Rh2Ge (space group Pnma), r2SCAN structure, axes b < a < c / PBEsol + Boltzmann transport with a constant mean free path (remark: the same calculation in r2SCAN missed its lab check) / ordinary Hall coefficient R<sub>0</sub> at 295 K in a weak field parallel to a (negative for electron-like carriers): 1.51 ×10⁻¹⁰ m³/C / 295 K ordinary Hall coeff. (low field, B along b, − for electrons, + for holes): -1.18 ×10⁻¹⁰ m³/C / normal Hall coefficient at 295 K in a weak magnetic field parallel to c (negative for n-type conduction): -3.83 ×10⁻¹⁰ m³/C / orientation-averaged normal Hall coefficient at 295 K (low field, negative for n-type conduction): -1.16 ×10⁻¹⁰ m³/C
polar orthorhombic (Pca21) ZrO2 with Ca on 9.38% of the cation sites and compensating vacancies on 4.69% of the O sites, stress-free, one quasi-random Zr29Ca3O61 cell / r2SCAN+rVV10 (remark: the polar phase is strongly distorted) / effective coordination number around Ca: 6.5 / average bond length of Ca: 2.329 Å / effective coordination number around Zr: 6.4 / average bond length of Zr: 2.135 Å / effective coordination number around O: 3.3 / average bond length of O: 2.146 Å
dried non-crystalline SiO<sub>2</sub> with strained, surface-exposed Si and free OH at an areal density of 1.4 nm⁻², surface O atom (bonded to Si, and to B of the adsorbate; 0.9 Å below the adsorbate-free surface's top heavy atom) beside reacted BCl3 (split into BCl2 (on O) and Cl (on Si)), adsorbate coverage of 0.69 per nm² / r2SCAN ΔSCF on r2SCAN+rVV10 geometries (remark: its lab check passed, but had no case like this; one small patch, and a learned potential made the glass; the surface is metastable, as it has a lower form; other products may be lower) / binding energy E<sub>b</sub> of the oxygen 1s level with respect to the vacuum level of the surface without adsorbates (calibrated to one measured line): 538.67 eV / O 1s relative binding energy (substrate line set to zero): 0.51 eV / O 1s BE shift from the substrate line (initial-state part only): 0.54 eV / final-state component of the O 1s CLS (referenced to the substrate line): -0.03 eV
C dangling bond (backed by three Si, a C adatom over a second-layer C) with added H near the interface of SiO2 on the polar faces of 4H-SiC (model 2), in a-SiO<sub>2</sub> 0.4 Å from interface 1, the Si-face 4H-SiC(0001)/a-SiO<sub>2</sub> interface / HSE06 (remark: one site in one model; the defect moves or rebonds away from this site; this method missed its lab check) / Fermi-contact term A<sub>iso</sub> for Si-29, atom of highest spin density, q = +1: -693.8 MHz
Al<sub>3</sub>V (space group I4/mmm, no. 139), aluminum atoms randomly occupying vanadium lattice sites, 6.2 point defects per 100 sites of the D0₂₂ lattice, corresponding to 25% of the vanadium sites / PBEsol / typical V–V NN distance: 3.74 Å / typical d<sub>NN</sub>(V→Al): 2.66 Å / typical Al–Al NN distance: 2.67 Å
antipolar o-HfO<sub>2</sub> (Pbca), +3% biaxial strain relative to the polar phase's (011) plane, lowest-energy orientation for this phase / r2SCAN+rVV10 / effective coordination number around Hf: 6.8 / average bond length of Hf: 2.157 Å / effective coordination number around O: 3.4 / average bond length of O: 2.156 Å
layered hexagonal GaN doped with 8.33 cat% Lu, held flat, in-plane lattice fixed to that of wurtzite (0001) at -2% biaxial strain, one Ga<sub>44</sub>Lu<sub>4</sub>N<sub>48</sub> special quasirandom structure / r2SCAN+rVV10 (remark: not checked against measurements) / relative energy (wurtzite film = 0): 613.8 meV per formula unit
glassy InGaZnO<sub>4</sub>, O atom (bonded to 3 Ga; 2.70 Å from the defect) at an O vacancy holding one H (charge +1; as H on metal; the missing O was bonded to 1 In, 2 Ga and 1 Zn; nearest metals Ga at 1.9 Å, Zn at 2.1 Å, In at 2.3 Å, Ga at 2.5 Å and Ga at 2.9 Å) / r2SCAN (remark: such values missed their lab check; a learned potential made the glass) / ¹⁷O quadrupolar coupling constant C_Q: 5.49 MHz / electric-field-gradient (EFG) asymmetry η: 0.16